According to PET-OMAD-S (machine-learned potential), Ba$_{2}$SrS$_{3}$ (Immm) has a formation energy from the elements of -2.13 eV per atom.
At the optB88-vdW level, CuInSnS$_{4}$ (I-4) shows a formation energy from the elements of -0.58 eV per atom.
According to RPA@r²SCAN, HfRhBi (F-43m) has a formation energy from the elements of -0.71 eV per atom.
According to r²SCAN, monoclinic Gd3RbK2S6 (C2/m, monoclinic) has a formation energy from the elements of -2.15 eV per atom.
At the r²SCAN level, defect stannite zinc indium selenide shows a formation energy from the elements of -0.76 eV per atom.
At the MS0 level, NbTiSiGe$_{3}$ (C2) (remark: doubtful: it includes the strain energy of another functional's geometry) shows a formation energy from the elements of -0.41 eV per atom.
According to MS1, PrPdSn (P-62m) (remark: doubtful: it includes the strain energy of another functional's geometry) has a formation energy from the elements of -1.09 eV per atom.
At the vdW-DF-C09 level, Cu$_{3}$Rh$_{2}$Pt (P3m1) (remark: doubtful: it includes the strain energy of another functional's geometry) shows a formation energy from the elements of 0.05 eV per atom.
According to HSE, Zr$_{4}$InB$_{2}$Se (P-6m2) (remark: doubtful: it includes the strain energy of another functional's geometry) has a formation energy from the elements of -0.90 eV per atom.
At the r²SCAN+rVV10 level, CaMg$_{2}$N$_{2}$O$_{8}$ (P-3) shows a formation energy from the elements of -1.44 eV per atom.
At the r²SCAN+D3(BJ)-ATM level, Hg3ZnSe4 (R3m) shows a formation energy from the elements of -0.37 eV per atom.
According to r²SCAN, ZnIn$_{2}$ZrN$_{4}$ (I-4) has a formation energy from the elements of -0.54 eV per atom.
At the RPA@r²SCAN level, YRu2P2 (I4/mmm) shows a formation energy from the elements of -1.04 eV per atom.
At the r²SCAN level, Rb$_{2}$TiCl$_{2}$I$_{4}$ (C2/m) shows a formation energy from the elements of -1.63 eV per atom.
At the MACE-MPA-0 (machine-learned potential) level, Sr$_{4}$MgAg (P4/mmm) shows a formation energy from the elements of -0.11 eV per atom.
At the SCAN+rVV10 level, Mo$_{2}$Se$_{3}$Te (P-6m2) shows a formation energy from the elements of -0.57 eV per atom.
At the r²SCAN level, CuGa$_{3}$P$_{2}$Se$_{2}$ (P-4m2) shows a formation energy from the elements of -0.54 eV per atom.
According to r²SCAN, KLi$_{2}$F$_{3}$ (I4/mmm) has a formation energy from the elements of -3.08 eV per atom.
According to r²SCAN-L, HgZnCd$_{2}$Te$_{4}$ (Pmm2) (remark: doubtful: it includes the strain energy of another functional's geometry) has a formation energy from the elements of -0.42 eV per atom.
At the vdW-DF-cx level, PtS$_{2}$Cl$_{2}$ (C2/m) shows a formation energy from the elements of -0.62 eV per atom.
At the PET-OMAD-S (machine-learned potential) level, Sr2SbBr (I41/amd) shows a formation energy from the elements of -1.54 eV per atom.
At the r²SCAN level, InAl$_{3}$AsBi$_{3}$ (Amm2) shows a formation energy from the elements of -0.12 eV per atom.
At the r²SCAN level, Y$_{2}$TaVO$_{8}$ (I-4m2) shows a formation energy from the elements of -3.39 eV per atom.
At the optB86b-vdW level, Hf$_{2}$MoIn (P4/mmm) shows a formation energy from the elements of -0.23 eV per atom.